crystal, space group, method, remark, highest optical phonon frequency at Γ [cm-1]
PtZn2In, I-4m2, SevenNet-0 (machine-learned potential), without LO-TO splitting, 159
PbZn3S2Se2, Pm, DFT (LDA), without LO-TO splitting, 342